Calculated properties

Formula & System & Theory & Remark & Segregation energy from a substitutional site in bulk Rh (negative if bound) (most stable site) [eV] \\
\hline
fcc Rh symmetric tilt Σ5 (310)/[001] GB with Ag solute & solute concentration at the boundary of 1 atom/0.91 nm² & PBEsol & the same calculation in r2SCAN missed its lab check & -0.72 \\